With rev-vdW-DF2, we obtain for the reaction H2* + Cl* → HCl* + H* on Al/Cu-terminated η2-CuAl(001) (axes b < c < a) (remark: this method missed its lab check) a ΔE‡ from the separately adsorbed reactants of 1.79 eV.
With optB88-vdW//rev-vdW-DF2, we obtain for Rh(acac)2(ads) + O(ads) → Rh(acac)(ads) + CH$_3$C(O)$_2$CHC(CH$_3$)O(ads) on Rh(100) (acac: acetylacetonate) (remark: the same calculation in rev-vdW-DF2 missed its lab check; the barrier may be too low, as DFT didn't follow the whole path; DFT didn't follow the whole path) a ΔE‡ from the separately adsorbed reactants of 1.79 eV.
Calculations on the reaction CHCCCHO* + O* → CHCCCO* + OH* on Ir(100) with optB88-vdW//rev-vdW-DF2 (remark: the same calculation in rev-vdW-DF2 missed its lab check) yield a ΔE‡ from the separately adsorbed reactants of 1.12 eV.
With RPBE//rev-vdW-DF2, we obtain for the surface reaction Si$_2$H$_6$* + Br* ⟶ SiH$_3$SiH$_2$* + HBr* over Si-terminated NbSi$_2$(10$\bar{1}$2) with 6.5 nm⁻² of preadsorbed Br (in-plane cell area 1.53 nm²) (remark: the surface itself rearranges; an adsorbed state may be short-lived; the barrier may be too high, as the path starts above the reactants' lowest state; the layer rearranges into a higher form than its reference, and a lower one may exist) a ΔE‡ from the separately adsorbed reactants of 2.65 eV.
With rev-vdW-DF2, we obtain for the reaction Co(iPr-amd)* + H* → Co* + HiPr-amd* on Co/Si-terminated CoSi2(110) (HiPr-amd: N,N'-diisopropylacetamidine, iPr-amd: N,N'-diisopropylacetamidinate) (remark: this method missed its lab check) a ΔE‡ from the separately adsorbed reactants of 1.01 eV.
With RPBE//rev-vdW-DF2, we obtain for the reaction Ru(C2H5)Cp(CO)2* + H* → Ru(C2H5)(CO)2* + CpH* on Ru(10-11) (remark: the saddle is only one stage's, and another may be higher; DFT didn't follow the whole path) a ΔE‡ from the separately adsorbed reactants of 0.91 eV.
Calculations on the surface reaction Al(CH₃)₂Cl₂* + RuCl₃* ⟶ Ru(CH₃)Cl₃* + Al(CH₃)Cl₂* on the Al/Ru-terminated RuAl(110) slab with RPBE//rev-vdW-DF2 (remark: a bond is so stretched that an adsorbate may be little more than its pieces; close to its periodic image, so may depend on the cell's size; only an estimate, as no saddle converged) yield a ΔE‡ from the separately adsorbed reactants of 0.14 eV.
With rev-vdW-DF2, we obtain for the reaction Al(CH3CH(CH2)CH3)3I* + Cu* → Al(CH3CH(CH2)CH3)2I* + Cu(CH3CH(CH2)CH3)* on Al/Cu-terminated θ-CuAl2(101) (remark: this method missed its lab check) a ΔE‡ from the separately adsorbed reactants of 0.72 eV.
With rev-vdW-DF2, we obtain for the reaction TiCpCl3* + SiCl3* → TiCpCl2* + SiCl4* on Si/Ti-terminated C54-TiSi2(131) (axes a < b < c) (remark: this method missed its lab check; only an estimate, as no saddle converged; the top lies below the separated reactants or products) a ΔE‡ from the separately adsorbed reactants of 0.80 eV.
With r2SCAN+rVV10//rev-vdW-DF2, we obtain for the reaction Sc(MeCp)3* + H* → Sc(MeCp)2* + MeCpH* on Sc/Si-terminated ScSi(010) (axes c < a < b) (MeCpH: 1-methylcyclopentadiene) (remark: the same calculation in rev-vdW-DF2 missed its lab check; an adsorbed state has a lower form, perhaps behind a barrier; the saddle is only one stage's, and another may be higher; DFT didn't follow the whole path) a ΔE‡ from the separately adsorbed reactants of 1.24 eV.
With optB88-vdW//rev-vdW-DF2, we obtain for the N$_2$H$_4$* + I* → NH$_2$NH* + HI* step on the (111) surface of Cu (remark: the same calculation in rev-vdW-DF2 missed its lab check; the path's real top is probably higher; a lower minimum lies just before the saddle; only an estimate, as no saddle converged) a ΔE‡ from the separately adsorbed reactants of 1.74 eV.
Calculations on the step MoCl$_4$* + Al* → MoCl$_3$* + AlCl* on Mo(110) with a preadsorbed Al coverage of 14.3 nm⁻² (in-plane cell area 1.12 nm²) with r2SCAN+rVV10//rev-vdW-DF2 (remark: the same calculation in rev-vdW-DF2 missed its lab check on clean surfaces' barriers; it may split as it lands; the barrier may be too low, as DFT didn't follow the whole path) yield a ΔE‡ from the separately adsorbed reactants of 0.78 eV.
Calculations on the reaction between N,N′-dimethylacetamidinate (Me-amd*) and O* forming CH$_3$NC(CH$_3$)NCH$_2$* and OH* on Co(0001) (Me-amd: N,N'-dimethylacetamidinate) with RPBE//rev-vdW-DF2 yield a ΔE‡ from the separately adsorbed reactants of 1.32 eV.
With rev-vdW-DF2, we obtain for the CH$_3$C(O)O* + O* → CH$_2$C(O)O* + OH* step on the (111) surface of Pt (remark: this method missed its lab check) a ΔE‡ from the separately adsorbed reactants of 1.82 eV.
With RPBE//rev-vdW-DF2, we obtain for the reaction HfCpN* + H* → HfN* + CpH* on Hf/N-terminated HfN(100) (remark: the saddle is only one stage's, and another may be higher; DFT didn't follow the whole path) a ΔE‡ from the separately adsorbed reactants of 2.33 eV.
Calculations on the reaction Hf(CH3)2Cp2* + H* → Hf(CH3)2(Cp)* + CpH* on Si-terminated HfSi(210) (axes b < c < a) with optB88-vdW//rev-vdW-DF2 (remark: the same calculation in rev-vdW-DF2 missed its lab check; only an estimate, as no saddle converged) yield a ΔE‡ from the separately adsorbed reactants of 1.03 eV.
Calculations on MoI$_4$* + Si* → MoI$_3$* + SiI* on Mo$_3$Si(110) (Si termination, precovered with 8.9 Si per nm²) (in-plane cell area 1.35 nm²) with rev-vdW-DF2 (remark: this method missed its lab check on clean surfaces' barriers) yield a ΔE‡ from the separately adsorbed reactants of 0.51 eV.
With rev-vdW-DF2, we obtain for the elementary step MoCl$_4$* + SiH$_3$* → MoCl$_3$* + SiH$_3$Cl* on Si-terminated Mo$_5$Si$_3$(110) (remark: this method missed its lab check; a bond is so stretched that an adsorbate may be little more than its pieces; the barrier may be far too high, as the path may not begin at the reactant's lowest pose; the path may not begin at the reactant's pose) a ΔE‡ from the separately adsorbed reactants of 1.38 eV.
With rev-vdW-DF2, we obtain for the reaction RhCl(CO)2* + H* → Rh(CO)2* + HCl* on Si-terminated MnP-type RhSi(011) (axes b < a < c) precovered with 12.6 H per nm² (in-plane cell area 1.58 nm²) (remark: this method missed its lab check on clean surfaces' barriers; the layer rearranges into a higher form than its reference, and a lower one may exist; it may split as it lands) a ΔE‡ from the separately adsorbed reactants of 1.32 eV.
Calculations on the reaction Al(CH3CH(CH2)CH3)3* + Ni(tmeda)Cl2* → Al(CH3CH(CH2)CH3)3Cl* + Ni(tmeda)Cl* on Al-terminated NiAl(100) (tmeda: tetramethylethylenediamine) with r2SCAN+rVV10//rev-vdW-DF2 (remark: the same calculation in rev-vdW-DF2 missed its lab check; only an estimate, as no saddle converged) yield a ΔE‡ from the separately adsorbed reactants of 1.68 eV.
Calculations on the conversion of Al(C$_2$H$_5$)* + H* to Al* + C$_2$H$_6$* over Ni$_2$Al$_3$(10$\bar{1}$1) with Al termination with rev-vdW-DF2 (remark: this method missed its lab check) yield a ΔE‡ from the separately adsorbed reactants of 1.67 eV.
With r2SCAN+rVV10//rev-vdW-DF2, we obtain for the reaction Ti(N(CH3)2)2Cl2* + H* → Ti(N(CH3)2)2Cl* + HCl* on Al-terminated Al3Ti(110) precovered with 17.1 H per nm² (in-plane cell area 1.4 nm²) (remark: the same calculation in rev-vdW-DF2 missed its lab check on clean surfaces' barriers; the layer rearranges into a higher form than its reference, and a lower one may exist; the search may have missed a lower arrangement of the layer; only an estimate, as no saddle converged) a ΔE‡ from the separately adsorbed reactants of 2.55 eV and a transition-state energy relative to that on the clean surface, both referenced to the gas phase of 1.43 eV.
Calculations on the reaction H2O* + O* → 2 OH* on Al-terminated D023-ZrAl3(110) with RPBE//rev-vdW-DF2 (remark: the barrier may be too low, as DFT didn't follow the whole path) yield a ΔE‡ from the separately adsorbed reactants of 0.28 eV.
With rev-vdW-DF2, we obtain for the reaction Co(Me-amd)2* + H* → Co(Me-amd)* + HMe-amd* on Co/Si-terminated CoSi(100) precovered with 10.2 H per nm² (1.56 nm² cell, HMe-amd: N,N'-dimethylacetamidine, Me-amd: N,N'-dimethylacetamidinate) (remark: this method missed its lab check on clean surfaces' barriers; a lower minimum lies just before the saddle; DFT didn't follow the whole path) a ΔE‡ from the separately adsorbed reactants of 1.28 eV.